Calculated properties

Zn3MoO6 in Pna21 | r2SCAN+rVV10 | crystal density: 5.91 g/cm3 | decomposition energy (negative if stable): 48 meV per atom | E_coh per atom: 4.65 eV atom⁻¹
Ba2Hg6Sc3CrOs4O24 in R-3 | r2SCAN+rVV10 | crystal density: 9.57 g/cm3 | decomposition energy (negative if stable): 70 meV per atom | E_coh per atom: 4.97 eV atom⁻¹